Task: estimate the PBEsol+DMFT at 600 K with a fixed double counting result for Be1 Co2 in I4/mcm, tetragonal (double counting: fixed, kelvin: 600).
Answer: magnetic ions' share of the states at the poorer edge of the gap by DMFT, taken as 0 if there is no gap or a wide band sets it 0.0 %

Q: What does PBEsol+DMFT at 600 K with a fixed double counting give for Fe1 Mn1 Ni2 Sb2 in P-4m2, tetragonal (double counting: fixed, kelvin: 600)?
A: The magnetic ions' share of the states at the poorer edge of the gap by DMFT, taken as 0 if there is no gap or a wide band sets it is 0.0 %.